Computed values

When an In atom (bonded to 5 O; 3.50 Å from the defect) at interstitial H (charge -1; as H on metal; nearest metals Ga at 1.8 Å, Zn at 1.8 Å, Zn at 2.0 Å, Ga at 2.7 Å and In at 3.5 Å) in amorphous InGaZnO4 (cooled at 270 K/ps) is calculated with r²SCAN (remark: not checked against measurements; a learned potential made the glass; usually not the lowest form at this charge; without the cell's charged background, about 0.2 eV higher per unit of positive charge; with the core hole its sign may differ), the initial-state In 1s core-level shift (CLS) from the mean In binding energy in the defect-free film is -0.27 eV and the initial-state contribution to the In 1s binding energy shift, referenced to the same atom with no defect present is -0.31 eV.